Computed values

- InScB2N4 (I-42m): PBEsol (remark: doubtful) hole eff. mass (directional harmonic avg.) 1.408 m0
- WMo3S2Se6 (P3m1): r2SCAN+D3(BJ) strong-absorption onset (α = 10 μm⁻¹) 1.856 eV, power reflection coefficient at 589 nm 42.08 %, refractive index at 589 nm 4.572, 589 nm extinction coefficient 0.726, refractive index at 193 nm 1.553, 193 nm extinction coefficient 2.381
- AgCuSe6 (C2/m), +2% (100) biaxial strain: HSE06 calculated electronic band gap 0.0 eV
- MnCu3Al2 (Cmmm), at 8 GPa: PBEsol density of states N(E) averaged over approximately EF ± 0.2 eV 0.557 states/eV per atom, spin polarization near EF -40.55 %, max. atomic spin moment ms 2.604 μB
- SnAt2 (P63mc): r2SCAN+rVV10 hole eff. mass (directional harmonic avg.) 0.470 m0
- calcium carbide (CaC2) (I4/mmm), (001) biaxial strain, ε∥ = +4.5%, ε⊥ = 0: mBJ electron effective mass m* 0.52 m0
- NdMgPO (R-3m), +0.8% biaxial strain in the (11-20) plane: HSE06 calculated electronic band gap 2.5 eV
- AlSiO3 (P-31m), [1-100] axis strained uniaxially by +1%: r2SCAN (remark: doubtful) electron effective mass m* 2.50 m0
- Ga6PAs5 (Cm), -1% (010) biaxial strain: GLLB-SC calculated electronic band gap 1.4 eV
- lithium metasilicate (Li2SiO3) (Cmc21), [010] axis strained uniaxially by +1.2%: PBEsol largest O–ligand distance in the first coordination shell 1.695 Å, mean ε_trans -0.287 %
- Zn6SSe2Te3 (Amm2): PBEsol speed of sound (longitudinal, polycrystalline) 4.144 km s⁻¹, transverse sound velocity vt of the polycrystalline aggregate 2.210 km s⁻¹, θD from the mean sound velocity 253.2 K
- In6GaBi (P4/mmm), -1.5% (100) biaxial strain: PBEsol calculated electronic band gap 0.0 eV
- SnBr2 (Pnma), +3% uniaxial strain along [001]: MS1 calculated electronic band gap 2.6 eV [measured: unstrained SnBr2 (Pnma): band gap = 3.4 eV]
- CaAg4P2 (Cmmm): PBEsol power reflection coefficient at 589 nm 47.94 %, refractive index at 589 nm 2.744, 589 nm extinction coefficient 2.658, refractive index at 193 nm 1.346, 193 nm extinction coefficient 1.577
- Mn3FeB3C (Pm): HISS magnetic moment 1.4 Bohr magnetons per atom
- ReCoGe (P-62m): PBEsol (remark: without LO-TO splitting) top zone-centre optical mode 339 1/cm